* amorphous Al2O3 with 7.2 OH per nm², reaction O-H* + Mo(NtBu)2(NMe2)2 → O-Mo(NtBu)2(NMe2)* + HNMe2 (Mo(NtBu)2(NMe2)2 = bis(tert-butylimido)bis(dimethylamido)molybdenum) at a full inhibitor layer of acetylacetone (enol) (bound by Hacac + OH* → C5H7O2* + H2O; 3.6 per nm²), 1.11 nm² cell, gas at 10 Pa: transition-state theory on optB88-vdW//r2SCAN+rVV10 (remark: not checked against measurements; a surface atom is drawn up, over an unknown barrier; an unconfirmed saddle; crowded by its periodic images; one patch of a glass that a learned potential made; the slab has a lower form; with estimated vibrations) log10 of the net rate per site in s⁻¹ at 150 °C, ignoring competing reactions -9.9, log10 of the net rate per site in s⁻¹ at 250 °C, ignoring competing reactions -9.2, log10 of the net rate per site in s⁻¹ at 350 °C, ignoring competing reactions -8.6
* wurtzite Al0.83Sc0.17N with Lu on 8.33% of the cation sites, stress-free, one quasi-random Al36Sc8Lu4N48 cell, single domain: DFT-PBEsol (remark: not checked against measurements) C11 302 GPa, C12 145 GPa, C13 126 GPa, C33 226 GPa, C44 96 GPa
* solution-phase reaction H2O + Si(OH)3(NHSiF3) → SiF3(NH2) + Si(OH)4 (solvent: water), 1 mol dm⁻³ in pure water, undissociated forms, no explicit solvent: PBE0-D3(BJ)/SMD//B3LYP-D4 (remark: checked against only a few measurements) free energy of reaction ΔGr (T = 25 °C) -42.9 kJ mol⁻¹
* gaseous Rh(EtCp)(cod)⁺, doublet, cation of: (1,5-cyclooctadiene)(ethylcyclopentadienyl)rhodium: ωB97X-D3(BJ) ZPE 8.916 eV
* substitutional chlorine impurity (Cl_O) in an amorphous oxide of In and Zn in the atomic ratio 1:5, for EF at the conduction band minimum and ½Cl2 and ½O2 reservoirs, at the oxygen site formerly bound to zinc at 2.00 and 2.11 Å and indium at 2.15 and 2.21 Å: DFT-r2SCAN (remark: a learned potential made the glass; not checked against measurements; one site in one model) energy required to form the defect in charge state +1 0.77 eV
* a-SiO2 (4.1 Si-CH3/nm²), C atom (in a molecule with no bond to the surface; bonded to 3 H and C; one of 4 alike) of intact adsorbed Hf(NEtMe)4, at a coverage of 0.69/nm²: r2SCAN+rVV10 (remark: one small patch, and a learned potential made the glass) C–H bond length 1.09 angstrom, C-C bond distance 1.53 angstrom, vertical distance above the highest heavy atom of the adsorbate-free surface 2.1 angstrom
* gas-phase ion-pair formation e⁻ + SnF4(NCMe) → SnF3(NCMe)⁺ + F⁻ + e⁻, NCMe: acetonitrile: PBE0-D3(BJ)//ωB97X-D3(BJ) (remark: not checked against measurements) thermochemical reaction threshold ΔE(0 K) 8.75 eV
* Al2O3/OsAl(110) interface with a thin melt-quenched Al2O3 layer on CsCl-type OsAl, 49×10¹⁴ atoms/cm² in the layer, 2-sample average, 102 Å² lateral cell: PBEsol + Boltzmann transport (remark: the same calculation in r2SCAN missed its lab check on pure metals; a learned potential made the layer; the bare face reconstructs in this cell) surface diffuseness 1 − p (0 = fully specular) 0.765, one surface's contribution to (ρ − ρ0)d in a thick film, averaged over all current directions 8.30 μΩ cm nm, (ρ − ρ_bulk)·d per surface of a thick film, current parallel to [001] 4.44 μΩ cm nm, (ρ − ρ_bulk)·d per surface of a thick film, current parallel to [1-10] 12.19 μΩ cm nm